Calculated properties

With EAM (force field), we obtain for NiPt [R-3m] (+2.25% biaxial strain in the (10-10) plane) an E_strain of 10.01 meV per atom and a ⟨σ_∥⟩ (tension positive) of 5.529 GPa.
With PET-OMat-S (machine-learned potential), we obtain for tetragonal YAg2Zn2 [I4/mmm] (+2.4% biaxial strain in the (110) plane) an E_strain of 8.752 meV per atom and a ⟨σ_∥⟩ (tension positive) of 2.877 GPa.
Calculations on cubic Mg6TiO8 [Fm-3m] (+1.5% uniaxial strain along [001]) with r2SCAN+rVV10 yield an E_strain of 1.354 meV per atom and a uniaxial normal stress (compression negative) of 3.167 GPa.
Calculations on orthorhombic ordered Cd0.75Zn0.25Se [Amm2] (+1.2% shear strain between [010] and [100]) with DFT (LDA) yield an E_strain of 0.129 meV per atom and a shearing stress (τ) of 0.130 GPa.